DFT results

SrZrBr6 in C2/m by r2SCAN+rVV10 -> hole density of states mass 7.1 m_e, effective density of valence states at 300 K 4.8e+20 per cm³, distance to the next valence band 0.00 eV
dittmarite-type NH4CoPO4·H2O by r2SCAN+U+rVV10 -> hole density of states mass 4.9 m_e, effective density of valence states at 300 K 2.7e+20 per cm³, distance to the next valence band of its spin 0.48 eV
CrPSeS3 in C2/m by r2SCAN+rVV10 -> hole density of states mass 2.7 m_e, effective density of valence states at 300 K 1.1e+20 per cm³, distance to the next valence band of its spin 0.10 eV
NiH2I2 in C2/m by r2SCAN+U+rVV10 -> hole density of states mass 2.8 m_e, effective density of valence states at 300 K 1.2e+20 per cm³, distance to the next valence band of its spin 0.12 eV
Ti3Sn5S12 in Pm by r2SCAN+rVV10 -> hole density of states mass 1.2 m_e, effective density of valence states at 300 K 3.3e+19 per cm³, distance to the next valence band 0.25 eV
LuSe2Br2 in P-1 by r2SCAN+rVV10 -> hole density of states mass 7.0 m_e, effective density of valence states at 300 K 4.7e+20 per cm³, distance to the next valence band 0.41 eV
YPSe2S2 in P-1 by r2SCAN+rVV10 -> hole density of states mass 2.7 m_e, effective density of valence states at 300 K 1.1e+20 per cm³, distance to the next valence band 0.13 eV
KOsOBr4 in C2/m by r2SCAN+rVV10 -> hole density of states mass 2.3 m_e, effective density of valence states at 300 K 8.8e+19 per cm³, distance to the next valence band of its spin 0.08 eV
GeNF in Cmc21 by r2SCAN+rVV10 -> hole density of states mass 2.6 m_e, effective density of valence states at 300 K 1.1e+20 per cm³, distance to the next valence band 1.41 eV
SrSI in C2/m by r2SCAN+rVV10 -> hole density of states mass 4.0 m_e, effective density of valence states at 300 K 2e+20 per cm³, distance to the next valence band 0.07 eV
GaHPo in Cm by r2SCAN+rVV10 -> hole density of states mass 3.1 m_e, effective density of valence states at 300 K 1.3e+20 per cm³, distance to the next valence band 0.00 eV
Zn(H2PO2)2 in Pmma by r2SCAN+rVV10 -> hole density of states mass 4.1 m_e, effective density of valence states at 300 K 2.1e+20 per cm³, distance to the next valence band 0.00 eV